1. ZrTi2SnSe8 [C2/m], neutral Sn-on-Ti antisite, 36-atom cell: r²SCAN+D3(BJ) electronic DOS in a window of about ±0.4 eV centered on the Fermi energy 0.209 states/eV per atom
2. (11$\bar{2}$0) BaHfP$_{2}$ surface [R$\bar{3}$m], 7.8 Å film: HSE12 (remark: doubtful: this k-mesh is coarse for a metal) valence band maximum below the vacuum level 3.72 eV
3. K2BaCd2Te4 [C2/m], (010) surface, 9.2 Å film: GAM valence band maximum below the vacuum level 3.74 eV
4. Ag4Au4Sn [Imm2]: DFT-r2SCAN V/N 18.0 Å3/atom
5. MgAgCu$_{2}$, (100) film, about 10 Å thick ({110} on the underlying tetragonal axes), with In for the outermost Ag: DFT-PBEsol electronic DOS in a window of about ±0.2 eV centered on the Fermi energy 0.322 states/eV per atom
6. IrRhZnAl [P$\bar{4}$3m]: DFT (LDA) electronic DOS in a window of about ±0.4 eV centered on the Fermi energy 0.323 states/eV per atom
7. Ba$_{2}$IrBiN [P4/mmm], antimony-on-iridium substitution, 1 in 6: DFT-r2SCAN a-axis lattice constant 6.150 Å, c 3.850 Å, average distance from the dopant site to its 2 nearest neighbors 2.291 Å, relative change in mean atomic volume 2.763 %
8. YAu2In, (110) film, about 7 Å thick, with Cu for the outermost Au: DFT-HSE06 calculated band-gap energy 0.00 eV
9. (100) ordered Mg$_{0.5}$Zn$_{0.5}$Te surface [Pna2$_{1}$], 11.4 Å film: r²SCAN+D3(BJ)+SOC valence band maximum below the vacuum level 5.60 eV
10. Li$_{4}$Si$_{2}$SeS$_{5}$ [Cm]: DFT-HSE06 m$_{h}$* (harmonic average over directions) 1.398 m_e
11. Hf$_{2}$IrAl$_{8}$ [P4/mmm], neutral interstitial oxygen, 33-atom cell: DFT-r2SCAN max. displacement of host atoms 0.205 Å
12. MgFeCr$_{4}$O$_{8}$ [Imm2], neutral vacancy on the oxygen sublattice (site 2 of 4), 28-atom cell, from the pure elements: DFT-HSE06 (remark: doubtful: it includes the strain energy of another functional's geometry) formation energy 5.12 eV
13. Ti$_{3}$GaO$_{6}$ [R3]: DFT-PBEsol formation energy -2.67 eV/atom
14. (11$\bar{2}$0) Ba$_{4}$Rh$_{2}$AuZn surface [P$\bar{6}$m2], 6.8 Å film: DFT (LDA) (remark: doubtful: it includes the strain energy of another functional's geometry) E$_{surf}$ 0.88 J m⁻²
15. (110) orthorhombic BaVS$_{3}$ surface, 23.0 Å film: DFT-HSE06 (remark: doubtful: it includes the strain energy of another functional's geometry) E$_{surf}$ 0.27 J m⁻²
16. Zr2AlN [R-3m], neutral Zr vacancy, 52-atom cell: DFT-PBEsol electronic DOS in a window of about ±0.4 eV centered on the Fermi energy 0.401 states/eV per atom
17. Al$_{4}$Zr$_{2}$C$_{5}$ [R$\bar{3}$m]: DFT-HSE06 electronic DOS in a window of about ±0.4 eV centered on the Fermi energy 0.105 states/eV per atom
18. (10$\bar{1}$0) Al$_{5}$Si surface [P$\bar{6}$2m], 12.7 Å film: r²SCAN+rVV10 calculated band-gap energy 0.00 eV
19. NbSiSe [P4/nmm]: HSE06+D3(BJ) electronic DOS in a window of about ±0.2 eV centered on the Fermi energy 0.316 states/eV per atom
20. fcc Ni, substitutional chromium impurity, 1 in 27: MACE-MPA-0 (machine-learned potential) substitution energy E$_{sub}$ 0.10 eV
21. NbW$_{3}$S$_{8}$ [Pm], sheet, 2 layers: rVV10 electronic DOS in a window of about ±0.2 eV centered on the Fermi energy 0.318 states/eV per atom
22. (111) MgGa$_{3}$ surface [Pm$\bar{3}$m], 4.8 Å film: DFT-PBEsol E$_{surf}$ 0.62 J m⁻²
23. Cu3SbTe4 [I-42m], neutral Cu vacancy (site 1 of 2), 40-atom cell: DFT-r2SCAN average outward displacement of the defect's nearest neighbors -0.036 Å, max. displacement of host atoms 0.053 Å
24. PdTl$_{2}$Cl$_{6}$ [Fm$\bar{3}$m]: MACE-MPA-0 (machine-learned potential) softest optical mode frequency at q = 0 (negative if unstable) 19.74 cm-1